{"compound": "Hf2CAs", "space_group": "R-3m, #166", "method": "PBEsol", "volume per atom [A^3/atom]": 15.6}
{"compound": "ordered Ge0.5Si0.5O2", "space_group": "Cmmm, #65", "system": "under uniaxial strain of -1% in the [100] direction", "method": "GW (G₀W₀@PBE)", "computed band gap Eg [eV]": 5.12}
{"compound": "Sn3Si2C3", "space_group": "P3m1, #156", "method": "PET-OMat-S (machine-learned potential)", "lowest q = 0 optical phonon frequency ν_opt (minus sign if imaginary) [cm⁻¹]": 30.05}
{"compound": "RbMnNiF6", "space_group": "Imma, #74", "method": "PBE+U", "volume per atom [A^3/atom]": 15.7}
{"compound": "ordered Sn0.25Si0.75", "space_group": "P3m1, #156", "system": "constrained to the GeSi3 lattice", "method": "SCAN", "electronic density of states near the Fermi level (within about 0.2 eV) [states/eV per atom]": 0.064}
{"compound": "cubic ZrO2", "space_group": "Fm-3m", "method": "PBE", "hole eff. mass (directional harmonic avg.) [m₀]": 0.716}
{"compound": "HfMo2IrO8", "space_group": "C2/m", "method": "RPBE", "net magnetic moment μ [μ_B/atom]": 0.25}
{"compound": "ordered MoS0.5Se1.5", "space_group": "P-3m1, #164", "system": "P-3m1 ordering, 5% unlike pairs", "method": "PBE+D2", "remark": "doubtful: it includes the strain energy of another functional's geometry", "energy relative to the P3m1 ordering [meV atom⁻¹]": 1.026}
{"compound": "Mo3TiN4", "space_group": "R-3m, #166", "method": "LAK", "electronic density of states near the Fermi level (within about 0.2 eV) [states/eV per atom]": 0.512}
{"compound": "TaSTe", "space_group": "P-6m2, #187", "system": "constrained to the ReSTe lattice", "method": "PBEsol", "electronic density of states near the Fermi level (within about 0.2 eV) [states/eV per atom]": 0.916}
{"compound": "PtAuSn8", "space_group": "C222", "method": "PBE+SOC", "remark": "doubtful", "electronic density of states near the Fermi level (within about 0.2 eV) [states/eV per atom]": 0.438}
{"compound": "CdHg2ZnTe4", "space_group": "Pmm2", "system": "-2.4% uniaxial strain along [001]", "method": "Stillinger-Weber (force field)", "strain-induced change in total energy [meV atom⁻¹]": 2.095, "applied uniaxial stress (σ > 0 for tension) [GPa]": -0.851}